We ran DFT (r2SCAN) on cubic IrAsSe (space group P2₁3) and found that its magnetic moment is 0.00 Bohr magnetons per atom.
When trigonal K₂S₂O₆ (potassium dithionate) (space group P321) is calculated with hybrid DFT (HSE06), the computed direct gap E_g^dir is 7.02 eV.
When trigonal VReCl₆ (space group P3̄1m) is calculated with r2SCANh, the site magnetic moment (max.) is 2.25 μB, the magnetization is 0.00 T and the E(lowest non-FM order) − E(FM) is -146 meV per magnetic atom.
We ran r2SCAN+rVV10 on monoclinic germanium arsenide and found that its magnetic moment is 0.00 Bohr magnetons per atom.
When cubic NiS₃ (space group Im3̄) is calculated with r2SCAN+rVV10, the density is 3.85 g/cc, the decomposition energy ΔE_d (compound minus competing phases) is 158 meV per atom, the energy of cohesion is 3.72 eV per atom and the D(E_F) is 0.47 per eV per atom.
When La2MnVO6 (space group R-3) is calculated with r2SCAN+rVV10, the site magnetic moment (max.) is 3.86 μB, the magnetization is 0.58 T, the unsigned degree of spin polarisation at E_F is 100 % and the E(lowest non-FM order) − E(FM) is 10 meV per magnetic atom.
We ran DFT (r2SCAN) on cubic sodium tetraselenophosphate (space group I4̄3m) and found that its mean atomic volume is 24.4 Å³/atom.
We ran DFT (r2SCAN) on orthorhombic EuPdGe (space group Pnma) and found that its enthalpy of formation is -0.82 eV per atom.